Rh2Ni3, (001) film, about 13 Å thick ({110} on the underlying cubic axes) / HSE06 hybrid DFT / net magnetic moment μ 1.02 Bohr magnetons per atom
Fe1 Ir2 Rh1(1 0 0) surface (I4/mmm), 3.8 Å film / r2SCAN meta-GGA / net magnetic moment μ 1.03 Bohr magnetons per atom
H6 K2 Mn1 (Fm-3m) / DFT-LDA / net magnetic moment μ 0.33 Bohr magnetons per atom
K3 Ni1 O2 (P42/mnm) / HSE06 hybrid DFT / net magnetic moment μ 0.17 Bohr magnetons per atom
Co2 Cs1 S2 (I4/mmm) / r2SCAN meta-GGA / net magnetic moment μ 1.00 Bohr magnetons per atom
Mg3Sc4Rh (P4/mmm), (110) surface, 4.6 Å film / r2SCAN+D3(BJ)-ATM (remark: doubtful) / net magnetic moment μ 0.00 Bohr magnetons per atom
Cr1 Cu8(0 0 1) surface (I4/mmm), 7.3 Å film / HSE06 hybrid DFT / net magnetic moment μ 0.52 Bohr magnetons per atom
Al1 H6 Nd1(11-20) surface (R-3m), 6.3 Å film / r2SCAN meta-GGA / net magnetic moment μ 0.38 Bohr magnetons per atom
Co3 Mn2 Ta1(0 1 0) surface (Cmmm), 12.3 Å film / r2SCAN meta-GGA / net magnetic moment μ 1.70 Bohr magnetons per atom
Cr1 Fe2 V1(1 1 0) surface (F-43m), 4.0 Å film / r2SCAN+SOC (remark: doubtful) / net magnetic moment μ 0.91 Bohr magnetons per atom
Fe4 Ni2 Pt3 (C2/m) / r2SCAN meta-GGA / net magnetic moment μ 1.61 Bohr magnetons per atom
Ag1 Cu2 Ni1(11-20) surface (R3m), 5.3 Å film / HSE06 hybrid DFT / net magnetic moment μ 0.23 Bohr magnetons per atom
Fe6 Ir1 Rh1 Ti8 (I4/mmm) / r2SCAN meta-GGA (remark: doubtful) / net magnetic moment μ 0.12 Bohr magnetons per atom
Cu3 Mn1 Zn1 Zr1 (R3m) / HSEsol / net magnetic moment μ 0.66 Bohr magnetons per atom
Fe1 Mg1 Sc2(1 1 0) surface (P4/mmm), 4.4 Å film / DFT (PBEsol) / net magnetic moment μ 0.14 Bohr magnetons per atom
Ce1 Cu2 Li1 P2 (P-3m1) / optPBE-vdW / net magnetic moment μ 0.14 Bohr magnetons per atom
Ag4 Ti3 (I4/mmm) / r2SCAN meta-GGA / net magnetic moment μ 0.11 Bohr magnetons per atom
CoPtO3 (Cmmm) / vdW-DF / net magnetic moment μ 0.38 Bohr magnetons per atom
I6 Na2 U1 (R-3), two-dimensional structure, 1 layer / HSEsol / net magnetic moment μ 0.22 Bohr magnetons per atom
Cu8 Sb1, film, in (110) orientation,, about 11 Å thick, with Mn for the outermost Cu / HISS / net magnetic moment μ 1.46 Bohr magnetons per atom
NiPbF6 (R-3), (10-10) surface, 4.5 Å film / DFT (PBEsol) / net magnetic moment μ 0.25 Bohr magnetons per atom
Fe1 Ta1 Te3 (P21/m), two-dimensional structure, 1 layer / HSE06+D3(BJ) / net magnetic moment μ 0.49 Bohr magnetons per atom
HfFeGe (I4/mmm), (100) surface, 5.6 Å film / DFT (PBEsol) / net magnetic moment μ 0.30 Bohr magnetons per atom
O1 Se1 U1(1 0 0) surface (P4/nmm), 3.8 Å film / PBEsol+SOC / net magnetic moment μ 0.55 Bohr magnetons per atom
Mn1 Ni6 Pt5 (Cmmm) / DFT (PBEsol) / net magnetic moment μ 0.62 Bohr magnetons per atom
Cu2 Ni1 Pd1 (R-3m) / WC / net magnetic moment μ 0.00 Bohr magnetons per atom
β-YF3-type GdF3(0 1 0) surface, 10.4 Å film / TASK / net magnetic moment μ 1.75 Bohr magnetons per atom
Ag2 Co1 O6 Te1 Zn1 (C2) / DFT (PBEsol) / net magnetic moment μ 0.27 Bohr magnetons per atom
Ge1 Se3 Ti1 (R-3), two-dimensional structure, 2 layers / r2SCAN meta-GGA / net magnetic moment μ 0.00 Bohr magnetons per atom
Cu2 Ge2 U1(1 0 0) surface (I4/mmm), 4.0 Å film / DFT (PBEsol) / net magnetic moment μ 0.53 Bohr magnetons per atom
Al1 Cr4 V1 (P4/mmm) / r2SCAN meta-GGA (remark: doubtful) / net magnetic moment μ 0.41 Bohr magnetons per atom
UHg2 (P6/mmm), (10-10) surface, 4.4 Å film / DFT (PBEsol) / net magnetic moment μ 1.31 Bohr magnetons per atom